Simulation summary

Crystal, Symmetry, Case, Method, Remark, Result, measured
Ag3Ni5, "Fmmm, No. 69", -2.4% [100] uniaxial strain, PBEsol+DMFT, -, calculated energy gap 0.00 eV, -
RuSe4, "C2/m, No. 12", -, r²SCAN+D3(BJ), -, avg. 1NN shell distance (Se site) 2.425 angstrom, -
WFeO4Cl, "Pmmn, No. 59", uudd state, r²SCAN+rVV10, -, highest spin magnetic moment among all atomic sites 4.071 Bohr magnetons; energy referenced to the calculation started from parallel spins -8.245 meV per Fe atom, -
BiLa4S7, "P-4m2, No. 115", pressurized to 2 GPa, DFT (PBEsol), -, DOS near E_F (about ±0.4 eV) 0.216 states/eV per atom, -
Li3TaNb2Co3Al3, P1, -, DFT (PBEsol), -, volume 13.3 Å³ per atom, -
Heusler Fe2TiGe, -, -, HSEsol, -, calculated energy gap 1.68 eV, -
γ′-AlNi3, "Pm-3m, No. 221", -, DFT (LDA), "doubtful: the run may have ended in a false, metastable or unconverged electronic or spin state", net magnetic moment μ 0.00 μB/atom, saturation moment per atom = 0.0575 μB (L12)
Ba4Hf3O10, I4/mmm, -1% uniaxial strain along [001], DFT (r2SCAN), -, electron effective mass 0.51 m0, -
MnMg4Se4Te, "I-4, No. 82", -, TM, -, highest spin magnetic moment among all atomic sites 4.346 Bohr magnetons, -
Ga2Al5As2Sb5, R3m, -, DFT (r2SCAN), -, volume 27.4 Å³ per atom, -
Co4EuSb3, "P4/mmm, No. 123", -, MACE-MPA-0 (machine-learned potential), -, volume 18.9 Å³ per atom, -
beta-cristobalite SiO2, "I-42d, No. 122", "under biaxial strain of +2.4% in the (100) plane, other dimensions fixed", DD-r²SCANH, -, calculated energy gap 10.36 eV, unstrained SiO2 (phase not stated): band gap = 9.0 eV (300 K)